First-principles data

Q: What does ωB97M-V/SMD//B3LYP-D4 give for Ge(OH)–OGeOH + H$_3$O⁺(aq) (Ge–O acid hydrolysis, GeO cluster model) (3 added explicit waters, c(etchant) = 1 mol/L, along the associative path) (remark: this method missed its lab check)?
A: The Gibbs energy of the product complex relative to the separated reactants (25 °C) is -5.2 kJ/mol.